tetragonal K4NaAg3O4 (I-42m, tetragonal) / WC (remark: doubtful: the cell and its end members may not have kept one structure) / energy of mixing from KNaO and KAgO in the P4/nmm structure: 2.177 meV/atom